With HSE06, we obtain for H migration by the interstitial mechanism in diamond cubic Si (space group Fd-3m) (path: the lowest for long-range travel, charge -1) a migration barrier of 0.45 eV. Calculations on diffusion of the Co self-interstitial along the Σ5 (310)[001] symmetric tilt grain boundary in fluorite CoSi2 with r²SCAN (remark: not checked against measurements) yield a migration energy along [001] of 2.14 eV, a migration energy along [1-30] of 2.14 eV, a lowest-direction migration energy relative to bulk of -0.56 eV and a migration barrier in the easiest direction minus the bulk's, plus the segregation energy of -0.75 eV. With r²SCAN, we obtain for diffusion of the interstitial H in bulk MnP-type NiSi (remark: not checked against measurements) a migration energy of 0.27 eV. Calculations on Ir on Si's site paired with one Si vacancy in IrSi (space group Pnma) with r²SCAN (remark: this method missed its lab check on diffusion in compounds; the perfect crystal would probably distort at 0 K; the crystal distorts easily, so it may depend on the cell) yield a migration energy Em (∥ b) of 0.77 eV. Calculations on Si vacancy in Ni2Si (space group Pnma) with PBEsol (remark: the same calculation in r2SCAN missed its lab check on diffusion in compounds) yield a migration energy Em (∥ b) of 1.98 eV and an E_f + Em for diffusion along [010], stoichiometric crystal at 300 °C of 3.12 eV. With RPBE on r²SCAN geometries, we obtain for vacancy-mediated cobalt diffusion in ZrN (space group Fm-3m) (occupying the N lattice site, associated with a missing N atom) (remark: not checked against measurements; activation energies built on it missed their lab check) a migration energy for three-dimensional diffusion of 2.68 eV and an E_saddle,max (solute hops) − E_min (solute–vacancy pair) of 2.23 eV. With r²SCAN, we obtain for vacancy-mediated ruthenium diffusion in TiN (space group Fm-3m) (occupying the N lattice site, associated with a missing N atom) (remark: not checked against measurements; activation energies built on it missed their lab check) a migration energy for three-dimensional diffusion of 2.84 eV and an E_saddle,max (solute hops) − E_min (solute–vacancy pair) of 0.51 eV. Calculations on diffusion of interstitial silicon in monoclinic HfO2 (path: the lowest for long-range travel within one plane, charge +4) with r²SCAN (remark: not checked against measurements) yield a migration barrier of 2.36 eV, a volume of migration, defined as +∂Em/∂p of -5.1 Å^3, a rate of change of the diffusion barrier with equibiaxial tensile strain in the (001) plane of -86 meV/% and a change in migration barrier per unit tensile strain, uniaxial stress along [100] of 142 meV/%. With RPBE, we obtain for the Al vacancy on Al-terminated D023 Al3Zr(101) (most stable termination, unreconstructed) (remark: the same calculation in r2SCAN missed its lab check on pure metals' adatoms; a lower path may exist) a migration barrier across [010] of 2.39 eV and an Ea of diffusion ⊥ [010], formation energy included, stoichiometric crystal at 300 °C of 2.73 eV. Calculations on V_Ti–V_Si complex in Ti5Si3 (space group P63/mcm) with RPBE (remark: the same calculation in r2SCAN missed its lab check on diffusion in compounds; uses lower magnetic states in which it wasn't relaxed) yield a migration barrier in the basal plane of 1.77 eV, a sum of defect formation energy and basal-plane migration barrier, stoichiometric crystal at 300 °C of 5.79 eV, a migration barrier along c of 1.03 eV and a defect formation energy plus migration barrier along the c axis, stoichiometric crystal at 300 °C of 5.05 eV. Calculations on diffusion of interstitial molybdenum in TiSi2 (space group Fddd) (cell setting with a < b < c) with PBEsol on r²SCAN geometries (remark: not checked against measurements) yield a migration energy for three-dimensional diffusion of 1.24 eV, a transition-state solution energy of Mo, highest saddle, vs. elemental bulk Mo of 4.16 eV, a relative energy of the true interstitial configuration, referenced to the most stable configuration with the atom on a host site of 0.20 eV and a direct interstitial hopping barrier (no intermediate substitutional configuration) of 1.04 eV. Calculations on vacancy-mediated zinc diffusion in NiAl (space group Pm-3m) (occupying the Al lattice site, associated with a missing Al atom) with optB86b-vdW on r²SCAN geometries (remark: not checked against measurements; an upper bound; activation energies built on it missed their lab check) yield a migration energy for three-dimensional diffusion of 1.87 eV and an E_saddle,max (solute hops) − E_min (solute–vacancy pair) of 1.71 eV. With RPBE, we obtain for the Ru adatom on hcp Ru(10-12) (most stable termination, unreconstructed) (remark: the same calculation in r2SCAN missed its lab check; uses lower magnetic states in which it wasn't relaxed) a migration energy along [010] of 0.94 eV, an activation energy Q for diffusion in the [010] direction, including formation and migration of 1.26 eV, a migration barrier across [010] of 1.65 eV and a total diffusion barrier perpendicular to [010] (formation energy plus migration barrier) of 1.97 eV. Calculations on vacancy-mediated tungsten diffusion in Ta2AlC (space group P63/mmc) (occupying the Al lattice site, associated with a missing Al atom) with optB86b-vdW on r²SCAN geometries (remark: not checked against measurements; activation energies built on it missed their lab check) yield an activation energy for migration within the (001) plane of 1.39 eV and an E_saddle,max (solute hops) − E_min (solute–vacancy pair) of 1.39 eV. With PBEsol, we obtain for diffusion of interstitial argon in hexagonal La2O3 (space group P-3m1) (path: the lowest for long-range travel within one plane, charge 0) (remark: not checked against measurements) a migration barrier of 1.01 eV. With RPBE on r²SCAN geometries, we obtain for vacancy-mediated sodium diffusion in Cu (space group Fm-3m) (occupying the Cu lattice site, associated with a missing Cu atom) (remark: not checked against measurements) a migration energy for three-dimensional diffusion of 0.67 eV, an E_saddle,max (solute hops) − E_min (solute–vacancy pair) of 0.08 eV and a solute–vacancy binding energy (positive = attractive) of 0.32 eV. With r²SCAN, we obtain for V_Ta in TaSi2 (space group P6222) (remark: this method missed its lab check on diffusion in compounds; a lower path may exist) a migration barrier in the basal plane of 5.51 eV, a sum of defect formation energy and basal-plane migration barrier, stoichiometric crystal at 300 °C of 7.51 eV, a migration barrier along c of 5.51 eV and a defect formation energy plus migration barrier along the c axis, stoichiometric crystal at 300 °C of 7.51 eV. Calculations on a self-adsorbed W atom on the (321) plane of body-centred cubic W (surface reconstruction not considered) with PBEsol (remark: the same calculation in r2SCAN missed its lab check) yield a migration energy along [-111] of 0.94 eV and an activation energy Q for diffusion in the [-111] direction, including formation and migration of 1.74 eV. With PBEsol, we obtain for substitutional Al on the Cu sublattice paired with a single Cu vacancy in Cu3Al (space group Pmmn) (with lattice parameters ordered a < b) (remark: the same calculation in r2SCAN missed its lab check on diffusion in compounds; a lower path may exist) a migration barrier along c of 0.95 eV, a defect formation energy plus migration barrier along the c axis, stoichiometric crystal at 300 °C of 2.31 eV and a migration energy along c, referenced to the lowest-energy metastable state on the migration path of 0.87 eV.